{"compound": "hexagonal Ni-Ag compound NiAg", "space_group": "P-6m2, #187", "method": "r²SCAN", "remark": "doubtful", "net moment [μB/atom]": 0.26}
{"compound": "tetragonal FeCoB2 (iron cobalt boride)", "space_group": "I-4m2, #119", "system": "under biaxial strain of -2.25% in the (001) plane", "method": "WC", "net moment [μB/atom]": 0.37}
{"compound": "orthorhombic MnHgVO4 (manganese mercury vanadium oxide)", "space_group": "Cmcm, #63", "method": "r²SCAN", "net moment [μB/atom]": 0.00}
{"compound": "zinc-blende nickel oxide", "method": "AM05", "net moment [μB/atom]": 0.88}